DFT results

r2SCAN predicts that ordered Hg0.5Zn0.5S [#31] has a calculated band gap of 0.87 eV. r²SCAN+SOC gives CsCl-type AlCo (remark: doubtful) a calculated band gap of 0.00 eV. Experiment gives it a band gap of 0 eV (metallic, no gap). HSE06 gives Au2 Cs1 Rb1 Se4 Te2 [#5] (under uniaxial strain of +0.5% in the [100] direction) a calculated band gap of 1.75 eV. evGW@r²SCAN gives Be1 Li2 Si1 [#216] a calculated band gap of 0.81 eV.